Within r2SCAN, an O atom (bonded to 2 In, 1 Ga and 1 Zn; 3.32 Å from the defect) at an O vacancy with one H 2.6 Å away (charge -1; as H on metal; the missing O was bonded to 1 In, 1 Ga and 1 Zn; the metals nearest to the vacant site are In at 1.5 Å, Ga at 1.6 Å, Ga at 2.6 Å, Ga at 3.5 Å and Ga at 3.6 Å) in amorphous-phase InGaZnO4 (remark: such values missed their lab check; a learned potential made the glass; the structure isn't a minimum in HSE06; metals trap two of the electrons, and in HSE06 such forms are almost never as stable as charge +1) is found to have a NQCC C_Q for ¹⁷O of 1.24 MHz and an EFG asymmetry parameter η of 0.55. An O atom (bonded to 2 Ga and 2 Zn; 3.53 Å from the defect) at interstitial H (charge -1; as a hydroxyl; nearest metals Ga at 2.4 Å, Ga at 2.4 Å, Ga at 2.5 Å, In at 2.6 Å and Ga at 2.8 Å) in a-In–Ga–Zn–O with cation ratio In:Ga:Zn = 1:4:1 was studied in r2SCAN (remark: such values missed their lab check; a learned potential made the glass; metals trap two of the electrons, and in HSE06 such forms are almost never as stable as charge +1; includes a lasting rearrangement of the glass), where its NQCC C_Q for ¹⁷O equals 3.76 MHz and its EFG asymmetry parameter η equals 0.13. Within r2SCAN, an O atom (bonded to 2 In and 2 Zn at 2.00 to 2.22 Å) in amorphous In-Zn-O with In:Zn = 2:1 (defect-free quenched configuration #4) (remark: such values missed their lab check; a learned potential made the glass) is found to have a NQCC C_Q for ¹⁷O of 1.87 MHz and an EFG asymmetry parameter η of 0.82. Within HSE06 on r2SCAN geometries, an O atom (bonded to 2 In and 1 Ga; 3.38 Å from the defect) at an O vacancy with one H 2.5 Å away (charge -1; as H on metal; the missing O was bonded to 3 In; the metals nearest to the vacant site are In at 1.6 Å, In at 1.9 Å, In at 2.2 Å, Ga at 3.2 Å and In at 3.5 Å) in amorphous In-Ga-O with In:Ga = 1:1 (remark: such values missed their lab check; a learned potential made the glass; metals trap two of the electrons, and in HSE06 such forms are almost never as stable as charge +1) is found to have a NQCC C_Q for ¹⁷O of 3.67 MHz. An O atom (bonded to 1 In and 2 Ga; 3.54 Å from the defect) at an O vacancy holding one H (charge +1; as H on metal; the missing O was bonded to 1 In and 2 Ga; nearest metals Ga at 1.7 Å, In at 2.0 Å, Ga at 2.6 Å, Ga at 3.3 Å and In at 3.4 Å) in amorphous In-Ga oxide (In:Ga = 1:2) was studied in HSE06 on r2SCAN geometries (remark: such values missed their lab check; a learned potential made the glass), where its NQCC C_Q for ¹⁷O equals 6.52 MHz. An O atom (bonded to 1 Ga and 3 Zn; 2.91 Å from the defect) at an O vacancy (charge 0; the missing O was bonded to 1 Ga and 3 Zn; nearest metals Zn at 1.6 Å, Ga at 1.6 Å, Zn at 1.8 Å, Ga at 3.0 Å and Zn at 3.0 Å) in amorphous Ga-Zn-O with Ga:Zn = 1:1 was studied in r2SCAN (remark: such values missed their lab check; a learned potential made the glass), where its NQCC C_Q for ¹⁷O equals 2.41 MHz and its EFG asymmetry parameter η equals 0.64. An O atom (bonded to 3 In at 2.04 to 2.10 Å) in amorphous In-Ga-Zn oxide (In:Ga:Zn = 3:2:1) (defect-free, quenched sample 5) was studied in HSE06 on r2SCAN geometries (remark: such values missed their lab check; a learned potential made the glass), where its NQCC C_Q for ¹⁷O equals 5.55 MHz. An O atom (bonded to 2 In, 1 Ga and 1 Zn; 3.39 Å from the defect) at an O vacancy holding one H (charge -1; as H on metal; the missing O was bonded to 3 In and 1 Ga; nearest metals Ga at 1.8 Å, In at 2.2 Å, In at 2.4 Å, In at 2.5 Å and Ga at 3.4 Å) in a-In–Ga–Zn–O with cation ratio In:Ga:Zn = 2:1:2 was studied in HSE06 on r2SCAN geometries (remark: such values missed their lab check; a learned potential made the glass; it may ionize in a larger cell; metals trap two of the electrons, and in HSE06 such forms are almost never as stable as charge +1; the sign means little, as η is near 1), where its NQCC C_Q for ¹⁷O equals -1.33 MHz. Within HSE06 on r2SCAN geometries, an O atom (bonded to 1 Ga and 2 Zn; 3.30 Å from the defect) at an O vacancy (charge +2; the missing O was bonded to 4 Zn; nearest metals Zn at 2.2 Å, Zn at 2.6 Å, Zn at 2.8 Å, Ga at 3.1 Å and Zn at 3.3 Å) in amorphous Ga-Zn oxide (Ga:Zn = 1:2) (remark: such values missed their lab check; a learned potential made the glass; includes a lasting rearrangement of the glass) is found to have a NQCC C_Q for ¹⁷O of 4.49 MHz. An O atom (bonded to 2 In and 1 Ga; 3.11 Å from the defect) at an O vacancy with one H 3.3 Å away (charge -1; as H on metal; the missing O was bonded to 2 Ga and 1 Zn; the metals nearest to the vacant site are In at 1.5 Å, Ga at 1.8 Å, Zn at 2.1 Å, In at 3.2 Å and Ga at 3.3 Å) in a-In–Ga–Zn–O with cation ratio In:Ga:Zn = 1:2:1 was studied in r2SCAN (remark: such values missed their lab check; a learned potential made the glass; metals trap two of the electrons, and in HSE06 such forms are almost never as stable as charge +1), where its NQCC C_Q for ¹⁷O equals 4.73 MHz and its EFG asymmetry parameter η equals 0.35. An O atom (bonded to 3 In and 1 Zn at 2.08 to 2.40 Å) in a-In–Ga–Zn–O with cation ratio In:Ga:Zn = 5:1:6 (defect-free quenched configuration #7) was studied in HSE06 on r2SCAN geometries (remark: such values missed their lab check; a learned potential made the glass), where its NQCC C_Q for ¹⁷O equals 3.84 MHz. An O atom (bonded to 1 In and 3 Ga; 2.94 Å from the defect) at an O vacancy holding two H (charge +2; as one H on metal and a hydroxyl; the missing O was bonded to 3 Ga; nearest metals Ga at 1.9 Å, Ga at 2.2 Å, Ga at 2.3 Å, In at 3.5 Å and Ga at 3.7 Å) in amorphous In-Ga-O with In:Ga = 1:5 was studied in r2SCAN (remark: such values missed their lab check; a learned potential made the glass), where its NQCC C_Q for ¹⁷O equals 2.65 MHz and its EFG asymmetry parameter η equals 0.83. An O atom (neighbours Ga at 1.84 Å (which has 4 O), In at 2.17 Å (5 O), In at 2.44 Å (6 O), In at 2.49 Å (5 O); 2.49 Å from the defect) at an O vacancy with one H 2.1 Å away (charge -1; as H on metal; the missing O was bonded to 1 In and 2 Ga; the metals nearest to the vacant site are Ga at 1.6 Å, Ga at 1.6 Å, In at 2.3 Å, Ga at 3.5 Å and Ga at 3.8 Å) in amorphous In-Ga-Zn oxide (In:Ga:Zn = 2:3:1) was studied in HSE06 on r2SCAN geometries (remark: such values missed their lab check; a learned potential made the glass; metals trap two of the electrons, and in HSE06 such forms are almost never as stable as charge +1), where its NQCC C_Q for ¹⁷O equals 3.18 MHz and its EFG asymmetry parameter η equals 0.60. Within LAK on r2SCAN geometries, an O atom (bonded to 1 In and 2 Ga; 3.28 Å from the defect) at an O vacancy holding one H (charge -1; as H on metal; the missing O was bonded to 1 In and 2 Zn; nearest metals Zn at 1.8 Å, Zn at 2.0 Å, In at 2.1 Å, In at 3.3 Å and Ga at 3.4 Å) in a-In–Ga–Zn–O with cation ratio In:Ga:Zn = 3:1:2 (remark: such values missed their lab check; a learned potential made the glass; it may ionize in a larger cell; metals trap two of the electrons, and in HSE06 such forms are almost never as stable as charge +1) is found to have a NQCC C_Q for ¹⁷O of 4.83 MHz. Within LAK on r2SCAN geometries, an O atom (bonded to 3 In and 1 Zn; 2.86 Å from the defect) at an O vacancy holding two H (charge 0; as two H on metals; the missing O was bonded to 2 In and 2 Zn; nearest metals In at 2.2 Å, In at 2.2 Å, Zn at 2.4 Å, Zn at 3.1 Å and Zn at 3.1 Å) in a-In–Ga–Zn–O with cation ratio In:Ga:Zn = 2:1:3 (remark: such values missed their lab check; a learned potential made the glass) is found to have a NQCC C_Q for ¹⁷O of 1.62 MHz. Within r2SCAN, an O atom (neighbours Ga at 1.92 Å (which has 6 O), Ga at 1.97 Å (5 O), In at 2.06 Å (5 O); 2.52 Å from the defect) at an O vacancy (charge 0; the missing O was bonded to 2 In and 1 Ga; nearest metals Ga at 1.5 Å, In at 1.9 Å, In at 2.4 Å, In at 3.2 Å and Ga at 3.3 Å) in amorphous In-Ga-O with In:Ga = 2:1 (remark: such values missed their lab check; a learned potential made the glass) is found to have a NQCC C_Q for ¹⁷O of 4.03 MHz and an EFG asymmetry parameter η of 0.45.